When the Li_Si defect in beta-silicon carbide (sublattice concentration 1/27) is calculated with r2SCAN meta-GGA, the lattice constant a is 4.369 Å, the mean distance from the doped site to its 4 nearest neighbours is 2.088 Å and the change in volume per atom is 0.875 %.

We ran revTPSS on Rb2ReBr6 (Fm-3m) (remark: not the ground state) and found that its largest spin moment on one atom is 2.351 μB.